Hf2Cr3Mn in C2/m by r2SCAN => field gradient Vzz (Hf) -1.78 ×10²¹ V/m², field gradient's asymmetry (Hf) 0.46, quadrupole coupling size (Hf) 145 MHz, highest NQR line (Hf) 30.5 MHz, field gradient Vzz (Mn) -2.91 ×10²¹ V/m², field gradient's asymmetry (Mn) 0.37
Co7Sb2O12 in C2 by r2SCAN+U => gap slope with pressure 7.3 meV/GPa, calculated gap slope with log volume -1.15 eV, calculated least direct gap slope with log volume -0.74 eV, log moment slope with log volume 0.11, hydrostatic bulk modulus 158 GPa
Hf2RhIr in Cmcm by r2SCAN => states at Fermi level with spin-orbit coupling 0.33 per eV per atom, cohesive energy with spin-orbit coupling 6.91 eV/atom
Na2Pb(SeO4)2 in R-3m by r2SCAN => electron mass (in the ab plane) 0.46 m_e, electron mass (along c) 2.0 m_e
MnPtRhO6 in P-31c by r2SCAN => net magnetic moment 0.1 μB per atom
SrPtSn in Pnma by r2SCAN => permittivity at 633 nm (ε1) -2.8, permittivity at 633 nm (ε2) 11
V2IBr3 in C2/m by r2SCAN+U+rVV10 => hole mass (along b) 3.3 m_e, hole mass (at 2° from c) 5.1 m_e, hole mass (at 2° from the normal to the bc plane) 41 m_e
Fe2Rh3Ir4 in C2/m by r2SCAN => states at Fermi level with spin-orbit coupling 0.90 per eV per atom, cohesive energy with spin-orbit coupling 5.69 eV/atom
Ta5RuPt4 in P4/mmm by r2SCAN => states at the Fermi level per eV per atom of its element (Ta 5d) 0.83, states at the Fermi level per eV per atom of its element (Ru 4d) 0.81, states at the Fermi level per eV per atom of its element (Pt 5d) 0.25
copper aluminium disulphide (CuAlS2) in P-4m2 by r2SCAN shifted to the HSE06 gap => refractive index at long wavelengths 2.37, electronic permittivity 5.61, refractive index at 589 nm 2.48, birefringence at long wavelengths 0.064, birefringence at 589 nm 0.075, Abbe number 16 [expt.: CuAlS2 (chalcopyrite, I-42d): refractive index 2.4]
SrBeTh2N4 in Cmcm by r2SCAN => distance to the next valence band 0.00 eV
SrH2Br4 in I-42d by r2SCAN+rVV10 => electron density of states mass 1.2 m_e, effective density of conduction states at 300 K 3.5e+19 per cm³, distance to the next conduction band 0.30 eV, hole mass 2.4 m_e, hole density of states mass 4.0 m_e, effective density of valence states at 300 K 2e+20 per cm³
Fe3RhIr in Cmcm by r2SCAN => mean Bader basin volume (Fe) 10.5 Å³, mean Bader basin volume (Rh) 15.8 Å³, mean Bader basin volume (Ir) 18.6 Å³
TiPt4Zn2Ga in P4/mmm by r2SCAN => nearest neighbours (Pt–Ga) 2.67 Å, nearest neighbours (Pt–Zn) 2.67 Å, nearest neighbours (Ti–Pt) 2.69 Å
Ta2V3Ru in R-3m by r2SCAN => resistivity times mean free path along worst axis 13.0 ×10⁻¹⁶ Ω m²
potassium perchromate (K3Cr(O2)4) in I-42m by r2SCAN => gap slope with pressure 4.5 meV/GPa, calculated gap slope with log volume -0.18 eV, calculated least direct gap slope with log volume -0.94 eV, log moment slope with log volume 0.28, hydrostatic bulk modulus 39.4 GPa
CaPd2Zn9 in I41/amd by r2SCAN => interband ε2 (0.5 eV) 172, interband ε2 (0.75 eV) 81, interband ε2 (1 eV) 41, interband ε2 (1.25 eV) 28, interband ε2 (1.5 eV) 23, interband ε2 (2 eV) 17
RuPt2Sn4 in R-3m by r2SCAN => wavelength (dip in reflectance) 620 nm, reflectance (dip in reflectance) 49 %
Ba2Ti6O13 in C2/m by r2SCAN+U => shear modulus 69.6 GPa, Young's modulus 179 GPa, Poisson ratio 0.28, density 4.74 g/cm³, hydrostatic bulk modulus 131 GPa, universal anisotropy index 0.49
CsRbAuAs in P21/m by HSE06 => calculated least direct gap 1.49 eV, calculated band gap with spin-orbit coupling 1.32 eV, calculated least direct gap with spin-orbit coupling 1.42 eV
Ca7ZrN6 in Ibam by r2SCAN shifted to the HSE06 gap => refractive index at long wavelengths 2.34, electronic permittivity 5.47, refractive index at 589 nm 2.52, birefringence at long wavelengths 0.053, birefringence at 589 nm 0.057, onset of direct absorption at 1 per μm 2.53 eV
Nb5Mn4Fe in P4/mmm by r2SCAN => states at the Fermi level per eV per atom of its element (Nb 4d) 0.40, states at the Fermi level per eV per atom of its element (Mn 3d) 0.37, states at the Fermi level per eV per atom of its element (Fe 3d) 0.86
Li6NBr3 in Ibca by r2SCAN => bulk modulus 26 GPa
Rb2SiCl6 in Fm-3m by r2SCAN + spin-orbit coupling => valence split off energy 0.070 eV, valence spin splitting 0.00 meV, valence spin splitting coefficient α 0.00 eV Å, conduction spin splitting 0.00 meV, conduction spin splitting coefficient α 0.00 eV Å